Simulation summary

Within DD-PBE0 on HSE06 geometries, Y(Hf) in m-hafnia (charge 0, spin 1/2, about C1 symmetry, nucleus: Y with 7 O at 2.16 to 2.37 Å, part of the defect, 2.37 Å from the atom with the most spin) (remark: a lower, rearranged state exists) is found to have an integrated spin magnetization in the atom's Voronoi volume of -0.005 electrons.